Calculated properties

## InAl3N2P2 in P3m1
PET-MAD-S 1.6 (machine-learned potential) results
G_Hill: 56.44 GPa
Hill-averaged Young's modulus: 144.3 GPa
elastic tensor component C11: 174.5 GPa
elastic tensor component C12: 66.61 GPa
elastic tensor component C13: 67.49 GPa
elastic tensor component C33: 233.9 GPa